Formula	Space group	System	Functional	Remark	Result
rhombohedral ordered Ga₀.₅Al₁.₅S₃	R3	biaxially strained by -0.8% in the (0001) plane	PET-OMat-S (machine-learned potential)	-	average volume per atom 17.6 Å3/atom
wurtzite MgTe	P6₃mc	uniaxially strained by +3% along [11̄00], zero transverse strain	GGA-PBEsol	without LO-TO splitting	maximum zone-center phonon frequency (no LO-TO splitting) 251 1/cm
rhombohedral La₂ScAlO₆	R3̄	-	DFT-LDA	-	E_f -3.85 eV/atom
B2 CoGa	Pm3̄m	uniaxial strain ∥ [111]: +1.6%	GGA-PBE	-	near-Fermi-level density of states (DOS, window half-width ≈ 0.2 eV) 0.632 states/eV per atom; mean Fermi speed 2.506 10⁵ m/s; elastic strain energy 2.221 meV atom⁻¹; uniaxial stress (tension positive) 3.832 GPa